DFT results

DD-RSH-CAM predicts that the N_Se defect in TlCuThSe3 (#63) (8f site at (0, 0.37, 0.57)) (remark: further charges may be stable) has an acceptor ionization energy (-/0) of 0.93 eV and a (-/0) acceptor level below the conduction band of 1.41 eV.

HSE06 hybrid DFT gives the C_P defect in cobalt diphosphide (#14) (at (0.16, 0.13, 0.82) on a 4e lattice site) an acceptor ionization energy (-/0) of 0.29 eV and a (-/0) acceptor level below the conduction band of 0.48 eV.

r2SCAN with HSE06 band edges gives the Si_V defect in TlVO(SO4)2 (#19) a (0/+) donor level above the valence band of 1.41 eV and a donor ionization energy (0/+) of 1.31 eV.

DD-RSH-CAM gives the Sb_Zr defect in ordered Hf0.5Zr0.5O2 (#4) a (-/+) transition level above the valence band of 4.00 eV and a (-/+) transition level below the conduction band of 2.76 eV.

r2SCAN with HSE06 band edges predicts that S on O's site in CaSeO4 (I41/a) has a (3+/4+) transition level above the valence band of 1.50 eV and a (3+/4+) transition level below the conduction band of 4.28 eV.

HSE06 hybrid DFT predicts that the Cu_Ga defect in non-crystalline Ga2O3 (mean across sites) (remark: this method failed its lab check; a learned potential made the glass; often metastable) has a (2-/-) double acceptor level above the valence band of 4.04 eV and a (2-/-) double acceptor level below the conduction band of -0.29 eV.

PBE0 predicts that the F_O–H_i complex in α-quartz germanium dioxide (#152) (remark: F_O–H_i(-2) has rearranged away from the named sites; the host may rearrange around F_O–H_i(-2); at or just beyond a band edge in HSE06) has a (2-/0) transition level above the valence band of 6.03 eV and a (2-/0) transition level below the conduction band of 0.26 eV.

DD-RSH-CAM predicts that the H_i defect in Tl3BSe3 (#11) has a (-/+) transition level above the valence band of 0.49 eV and a (-/+) transition level below the conduction band of 0.81 eV.

r2SCAN with HSE06 band edges gives the Li_Ca defect in Ca2LaNbO6 (#7) (position 2a, x/a = 0.23, y/b = 0.25, z/c = 0.75) a (+/2+) double donor level above the valence band of 0.92 eV and a (+/2+) double donor level below the conduction band of 4.18 eV.

HSE06 hybrid DFT gives Ge vacancy in Ag2SnGeS4 (Pmn21) a (0/2+) transition level above the valence band of 0.64 eV, a (0/2+) transition level below the conduction band of 1.55 eV, a (2-/0) transition level above the valence band of 0.92 eV, a (2-/0) transition level below the conduction band of 1.27 eV, a (4-/2-) transition level above the valence band of 1.62 eV and a (4-/2-) transition level below the conduction band of 0.57 eV.

r2SCAN with HSE06 band edges gives the Fe_In defect in In2AlN3 (#36) a (2+/3+) triple donor level above the valence band of 0.10 eV and a (+/2+) double donor level above the valence band of 0.29 eV.

HSE06 hybrid DFT predicts that the Re_Mo–H_i complex in 2H-molybdenum disulfide (#194) has a (0/2+) transition level above the valence band of 0.29 eV.

HSE06 hybrid DFT predicts that the V_O defect in La3CoWO6S3 (#176) has a (+/2+) double donor level above the valence band of 0.82 eV and a (+/2+) double donor level below the conduction band of 1.16 eV.

r2SCAN+rVV10 with HSE06 band edges gives the Ge_i defect in PdGeS3 (#12) (remark: further charges may be stable) a (+/2+) double donor level above the valence band of 0.64 eV, a (+/2+) double donor level below the conduction band of 1.58 eV, a (0/+) donor level above the valence band of 1.07 eV and a donor ionization energy (0/+) of 1.16 eV.

HSE06 hybrid DFT predicts that the Cu_Zn defect in CuZnGaSe3 (#8) has an acceptor ionization energy (-/0) of 0.04 eV and a (-/0) acceptor level below the conduction band of 1.15 eV.

HSE06 hybrid DFT predicts that the As_Se defect in Mg2P2Se6 (#148) has a (0/+) donor level above the valence band of 0.42 eV, a donor ionization energy (0/+) of 2.59 eV, an acceptor ionization energy (-/0) of 1.21 eV and a (-/0) acceptor level below the conduction band of 1.79 eV.

DD-RSH-CAM predicts that Mo vacancy in Sr2MgMoO6 (I4/m) has a (6-/5-) transition level above the valence band of 3.56 eV and a (6-/5-) transition level below the conduction band of 1.07 eV.

DD-RSH-CAM gives the Zr_Y defect in YCuTe2 (#156) a (0/+) donor level above the valence band of 0.64 eV and a donor ionization energy (0/+) of 0.56 eV.

r2SCAN with HSE06 band edges gives the Sb_Sn defect in cassiterite (tin dioxide) (remark: further charges may be stable) a (0/+) donor level above the valence band of 2.81 eV. In experiments on SnO2 (P42/mnm), the defect level below the conduction band is 35 meV (for Sb, donor).

r2SCAN meta-GGA gives Cl on O's site next to Hf on Al's site in α-Al2O3 (R-3c) (remark: the host may rearrange around Cl_O–Hf_Al(-2); the host may rearrange around Cl_O–Hf_Al(-3); some electrons of Cl_O–Hf_Al(-3) may be the host's own; a lower state of Cl_O–Hf_Al(-3) may be missing) a (3-/2-) triple acceptor level above the valence band of 7.21 eV.

r2SCAN+rVV10 with HSE06 band edges predicts that the V_S defect in ScPSe3S (#2) (remark: further charges may be stable) has a (+/2+) double donor level above the valence band of 0.19 eV, a (+/2+) double donor level below the conduction band of 1.81 eV, a (0/+) donor level above the valence band of 0.41 eV and a donor ionization energy (0/+) of 1.60 eV.

HSE06 hybrid DFT gives the Se_P defect in boron subphosphide (#166) a (0/+) donor level above the valence band of 2.12 eV, a donor ionization energy (0/+) of 1.09 eV, an acceptor ionization energy (-/0) of 3.09 eV and a (-/0) acceptor level below the conduction band of 0.12 eV.

r2SCAN with HSE06 band edges gives Mo on Lu's site in Na2LuMoO4(PO4) (Ibca) an acceptor ionization energy (-/0) of 5.10 eV and a (-/0) acceptor level below the conduction band of 0.61 eV.

r2SCAN meta-GGA gives the Se_In defect in non-crystalline InGaZnO4 (mean across sites) (remark: the same calculation in HSE06 failed its lab check; a learned potential made the glass) a (2+/3+) triple donor level above the valence band of 0.36 eV and a (+/3+) transition level above the valence band of 0.04 eV.